compound  symmetry  system  method  result
Rb3Ga6Ge7As4  F-43m  -  r2SCAN+rVV10  crystal density 5.16 g/cm^3; energy relative to the most stable decomposition products 39 meV/atom; cohesive energy Ec 3.33 eV per atom; D(EF) 0.24 per eV per atom
orthorhombic Ba3Si  Cmcm  spin-restricted  r2SCAN+rVV10  crystal density 3.96 g/cm^3; cohesive energy Ec 3.15 eV per atom; D(EF) 0.812 per eV per atom
TlSe-type TlInS2  -  -  r2SCAN+rVV10  crystal density 6.29 g/cm^3; energy relative to the most stable decomposition products 30 meV/atom; cohesive energy Ec 3.47 eV per atom
SrLa2Y9Zn2S10  P4/nmm  -  DFT-r2SCAN  crystal density 4.86 g/cm^3; energy relative to the most stable decomposition products 34 meV/atom; cohesive energy Ec 5.27 eV per atom; D(EF) 0.34 per eV per atom
tetragonal Cs3P7  P41  -  DFT-r2SCAN  crystal density 2.89 g/cm^3; energy relative to the most stable decomposition products -45 meV/atom; cohesive energy Ec 3.13 eV per atom